## cubic NaLiAgSn [F-43m]
r²SCAN results
net magnetic moment μ: 0.0 μ_B/atom